First-principles data

A Sr atom occupying a Hf lattice site next to a missing O atom in monoclinic hafnium oxide in P2_1/c, monoclinic (most stable geometry for each charge state) was studied in DD-r2SCAN (remark: the supercell may bias an open shell's anisotropy; not checked against measurements), where its dE_f/dε_∥ ((001) biaxial strain, tension positive, charge state -1, E_F = E_VBM) equals -194 meV/% and its strain sensitivity of the charged-state formation energy at the VBM, q = -1, uniaxial tensile stress along [100], signed per unit tensile strain equals -81 meV/%.

A C atom occupying an O lattice site next to a Mg atom occupying an Al lattice site in alpha-alumina (most stable geometry for each charge state) was studied in DD-r2SCAN (remark: the supercell may bias an open shell's anisotropy; not checked against measurements), where its biaxial strain coefficient of the formation energy, (001) plane, tensile strain positive, charge state q = 0 equals -307 meV/%, its strain derivative of the defect formation energy for uniaxial stress along [100] (tensile strain positive), charge state 0, minimum over defect orientations equals -159 meV/% and its strain sensitivity of the defect formation energy under [100] uniaxial tensile stress, signed maximum over orientations (q = 0) equals -78 meV/%.

Within DD-r2SCAN, a C atom occupying an O lattice site next to interstitial Na in α-quartz silica (most stable geometry for each charge state) (remark: the supercell may bias an open shell's anisotropy; not checked against measurements) is found to have a biaxial strain coefficient of the formation energy, (001) plane, tensile strain positive, charge state q = 0 of -103 meV/%, a strain derivative of the defect formation energy for uniaxial stress along [100] (tensile strain positive), charge state 0, minimum over defect orientations of -61 meV/% and a strain sensitivity of the defect formation energy under [100] uniaxial tensile stress, signed maximum over orientations (q = 0) of -18 meV/%.

Within DD-r2SCAN, a Hf atom occupying a Ga lattice site next to a N atom occupying an O lattice site in monoclinic gallium oxide (most stable geometry for each charge state) (remark: the pair may not be bound; the supercell may bias an open shell's anisotropy; not checked against measurements) is found to have a dE_f/dε_∥ ((001) biaxial strain, tension positive, charge state +1, E_F = E_VBM) of -217 meV/% and a strain sensitivity of the charged-state formation energy at the VBM, q = +1, uniaxial tensile stress along [100], signed per unit tensile strain of -57 meV/%.

An Al atom occupying a Sn lattice site next to a Ga atom occupying a Sn lattice site in cassiterite (tin dioxide) (most stable geometry for each charge state) was studied in r2SCAN meta-GGA (remark: the supercell may bias an open shell's anisotropy; not checked against measurements), where its dE_f/dε_∥ ((001) biaxial strain, tension positive, charge state -1, E_F = E_VBM) equals 121 meV/% and its strain sensitivity of the charged-state formation energy at the VBM, q = -1, uniaxial tensile stress along [100], signed per unit tensile strain equals 24 meV/%.

Within DD-r2SCAN, Cr on Al's site in rhombohedral LaAlO3 in R-3c (in its lowest form at each charge) (remark: rough, as the host's stress is far from linear; the supercell may bias an open shell's anisotropy; not checked against measurements) is found to have a dE_f/dε_∥ ((001) biaxial strain, tension positive, charge state +2, E_F = E_VBM) of -25 meV/%, a dE_f/dε for uniaxial stress ∥ [100] (ε > 0 in tension, q = +2, E_F = E_VBM, min. over orientations) of -16 meV/% and a formation energy change per unit tensile strain under [100] uniaxial stress, highest value over orientations, q = +2, E_F at the valence band maximum of 1 meV/%.

Within HSE06 hybrid DFT, a C atom occupying a Si lattice site next to a C atom occupying a Si lattice site in β-silicon nitride (most stable geometry for each charge state) (remark: the supercell may bias an open shell's anisotropy; not checked against measurements) is found to have a dE_f/dε_∥ ((001) biaxial strain, tension positive, charge state +1, E_F = E_VBM) of 192 meV/%, a dE_f/dε for uniaxial stress ∥ [100] (ε > 0 in tension, q = +1, E_F = E_VBM, min. over orientations) of -51 meV/% and a formation energy change per unit tensile strain under [100] uniaxial stress, highest value over orientations, q = +1, E_F at the valence band maximum of 168 meV/%.

A C atom occupying an O lattice site next to a La atom occupying a Zr lattice site in monoclinic zirconia in P2_1/c, monoclinic (most stable geometry for each charge state) was studied in HSE06 hybrid DFT (remark: the supercell may bias an open shell's anisotropy; not checked against measurements), where its biaxial strain coefficient of the formation energy, (001) plane, tensile strain positive, charge state q = 0 equals -216 meV/% and its formation energy change per unit tensile strain under [100] uniaxial stress, defect charge 0 equals -72 meV/%.